{"formula": "ordered Hf₀.₂Ti₀.₈S₀.₈Se₁.₂", "sg": "P3m1, no. 156", "case": "uniaxial strain ∥ [11̄00]: -2.4%", "xc": "r2SCAN+rVV10", "electronic DOS in a window of about ±0.4 eV centered on the Fermi energy [states/eV per atom]": 0.279}
{"formula": "ordered SrSe₀.₅Te₀.₅", "sg": "P4/nmm, no. 129", "xc": "HSEsol", "calculated energy gap [eV]": 2.4}